Simulation summary

Crystal	Space group	Method	Nitrogen electric field gradient (Vzz) [×10²¹ V/m²]	η of the EFG at N	Magnitude of e²qQ/h at the N site [MHz]	max. NQR freq. (N) [MHz]
C12H15NO2	P21	r2SCAN+rVV10	-9.35	0.13	4.62	3.61